{"formula": "La2Si2O7 (amorphous)", "case": "reaction Si-O + HF → Si-F + H-O of one molecule with one Si-O bond, at the bond giving the lowest saddle point located", "xc": "r2SCAN on r2SCAN+rVV10 geometries", "remark": "barely checked against measurements; a learned potential made the glass; probably about 0.2 eV too low, to judge by coupled cluster on molecules; the search is unsure in glasses with a metal; the molecule may have easier ways to react; the attacked bond doesn't fully break; includes the molecule's move from another atom, where it may react more easily", "activation energy relative to the molecule's lowest-energy state next to the bond [eV]": 0.02}
{"formula": "amorphous SiO2 with 4.1 OH per nm²", "case": "reaction O-H* + O-GeBr3* → (O)2GeBr2* + HBr (later ligand exchange; following O-H* + GeBr4 → O-GeBr3* + HBr; the grafted Ge is bonded to one O of the surface), 1.45 nm² cell", "xc": "RPBE//r2SCAN+rVV10", "remark": "r2SCAN+rVV10 missed its lab check on barriers; one patch of a glass that a learned potential made", "activation energy [eV]": 1.40, "back-reaction barrier from the surface-bound products [eV]": 0.72}